First-principles data

Calculations on a (100)-oriented surface of LiCoCr₄S₈ (F4̄3m, cubic) with DFT-r2SCAN yield a surface energy per unit area of 0.59 J/m2. With DFT-r2SCAN, we obtain for a (0001)-oriented surface of CoB (R3̄m, rhombohedral) (non-spin-polarized) a surface energy per unit area of 2.37 J/m2. With DFT-r2SCAN, we obtain for a (112̄)-oriented surface of Li₄Be₃O₅ (C2, monoclinic) (remark: may be polar) a surface energy per unit area of 0.86 J/m2. With r2SCAN+rVV10, we obtain for a (014)-oriented surface of C₁₃Sb₂H₂Br₆ (P1̄, triclinic) a surface energy per unit area of 0.16 J/m2. Calculations on a (112)-oriented surface of TiMoCo₂Ge₂ (I4̄2d, tetragonal) (non-spin-polarized) with r2SCAN+rVV10 (remark: may be polar) yield a surface energy per unit area of 2.60 J/m2. Calculations on a (423̄)-oriented surface of Mg₃In₄Te₉ (C2, monoclinic) with r2SCAN+rVV10 yield a surface energy per unit area of 0.49 J/m2. With DFT-r2SCAN, we obtain for a (001)-oriented surface of Mn₆CoGe (Amm2, orthorhombic) a surface energy per unit area of 1.50 J/m2. Calculations on the (0001) surface of Mn4CuZnGa2 (R-3m) with DFT-r2SCAN yield a surface energy per unit area of 1.47 J/m2. With DFT-r2SCAN, we obtain for a (311)-oriented surface of B1 CrN a surface energy per unit area of 2.76 J/m2. With r2SCAN+D4, we obtain for a (310)-oriented surface of MoO₂I₂ (C2/c, monoclinic) a surface energy per unit area of 0.20 J/m2. Calculations on a (001)-oriented surface of NdMo₂O₇ (P4₂/mnm, tetragonal) with DFT-r2SCAN yield a surface energy per unit area of 0.07 J/m2. With DFT-r2SCAN, we obtain for a (101̄7)-oriented surface of Zn₂AuInO₄ (R3̄m, rhombohedral) a surface energy per unit area of 1.07 J/m2. With DFT-r2SCAN, we obtain for a (101)-oriented surface of ZnGa₂S₄ (P4̄2m, tetragonal) a surface energy per unit area of 0.60 J/m2. Calculations on a (201̄)-oriented surface of Co₂RuBe₃ (C2/m, monoclinic) with DFT-r2SCAN yield a surface energy per unit area of 2.49 J/m2. Calculations on the (110) surface of Cs3AuPb2Sn2 (Pmmn) with r2SCAN+rVV10 yield a surface energy per unit area of 0.26 J/m2. Calculations on a (321)-oriented surface of V₂TcCo₃Si₂ (Pn3̄m, cubic) with DFT-r2SCAN yield a surface energy per unit area of 2.65 J/m2. Calculations on a (210)-oriented surface of Bi₂Sn₃Se₃ (Pm3̄m, cubic) with r2SCAN+rVV10 (remark: perhaps lowered by a distortion) yield a surface energy per unit area of 0.37 J/m2. With DFT-r2SCAN, we obtain for a (010)-oriented surface of VMo (Imma, orthorhombic) a surface energy per unit area of 2.97 J/m2. Calculations on a (110)-oriented surface of ordered Mg₀.₅Hg₀.₂₅Cd₀.₂₅Te (Pmn2₁, orthorhombic) with r2SCAN+rVV10 yield a surface energy per unit area of 0.34 J/m2. With DFT-r2SCAN, we obtain for the (110) surface of Mn2SiN3 (Cmc21) a surface energy per unit area of 1.85 J/m2. With DFT-r2SCAN, we obtain for a (101)-oriented surface of Cu₅AuSnGe (Pmm2, orthorhombic) a surface energy per unit area of 1.06 J/m2. With DFT-r2SCAN, we obtain for a (011̄4)-oriented surface of ScMo₂Re₂C₄ (P3̄m1, trigonal) a surface energy per unit area of 2.64 J/m2. Calculations on a (313̄)-oriented surface of LaYO₃ (Cm, monoclinic) with DFT-r2SCAN yield a surface energy per unit area of 1.02 J/m2. Calculations on a (112̄0)-oriented surface of CdGaAsS (R3m, rhombohedral) with DFT-r2SCAN yield a surface energy per unit area of 0.55 J/m2.